Calculated properties

| Formula | Case | Method | Remark | Result |
|---|---|---|---|---|
| C dangling bond (backed by three Si, a C adatom over a second-layer C) with B in place of the C near the interface of SiO2 on the polar faces of 4H-SiC | 0.4 Å into the amorphous SiO2 from interface 1, the Si face (0001) of 4H-SiC against SiO2 | HSE06 | one site in one model; this method missed its lab check | transition level above valence band of 4H-SiC (+2/0) 0.16 eV |
| substitutional Si on the C site near the Al2O3/4H-SiC(0001) interface | Al2O3/4H-SiC(000-1) (C-face), interface 2, depth 0.5 Å in the 4H-SiC, coordinated by 1 O + 3 Si | TASK | one site in one model; one charge is only metastable; not converged with the cell's size; the same calculation in HSE06 missed its lab check | transition level above valence band of 4H-SiC (+2/+1) -0.08 eV |